Ca2 La1 N4 Ta1 in Pmn2_1 by HSE -> calculated widest gap near the Fermi level 3.193 eV, calculated gap between filled and empty levels 3.193 eV
O3 Po2 S1 in Pn-3m by DFT-LDA -> hole mass (harmonic mean over directions) 0.927 m_e, highest zone-centre vibration of the computed cell 409.6 cm⁻¹
Hf1 Mg1 O6 Y2 in R3, V_Mg^×, cell size N_atoms = 40 by r²SCAN -> net spin moment of the cell 2 μB, largest spin moment on one atom 0.542 μB
As4 Ba4 Bi3 Pd8 Sb1 in Amm2 by PET-OMat-S (machine-learned potential) -> volume 24 Å³/atom
Co4 Cu1 Se8 in F-43m by vdW-DF3-opt2 -> density of states within about 0.4 eV of the Fermi level 0.570 states/eV per atom
Zr5TeS3 in Cm by PET-OMat-S (machine-learned potential) -> volume 22 Å³/atom
Ir1 Si1 Ta1 in Pnma, Ir_Si^×, 24-atom cell, μi = μi(pure element) by MACE-MPA-0 (machine-learned potential) -> formation energy 1.8 eV
As1 Ca1 S1 Y1 in R3m by GGA-PBEsol -> bulk modulus 67 GPa